First-principles data

Formula & Space group & System & Theory & Average isomer shift relative to CaSnO₃ or SnO₂ [mm/s] \\
\hline
ordered SnSe₀.₅S₁.₅ & Pm & Sn-119 Moessbauer spectrometry & r2SCAN+rVV10 & 1.16 \\
Ca-Ag-Au-Sn compound Ca₂AgAu₃Sn₄ & P-4m2 & Sn-119 Moessbauer spectrometry & r2SCAN & 1.98 \\